Calculated properties

r²SCAN predicts that monoclinic Fe₂Ni₃Pd₄ in No. 12 has a Fe 3d projected DOS at the Fermi level (states/eV per Fe atom) of 0.92, a Ni 3d projected DOS at the Fermi level (states/eV per Ni atom) of 1.06 and a Pd 4d projected DOS at the Fermi level (states/eV per Pd atom) of 0.44.
r²SCAN predicts that EuRu4Sb12 in Im-3 has a logarithmic volume derivative of the magnetic moment of 0.44 and a hydrostatic bulk modulus of 101 GPa.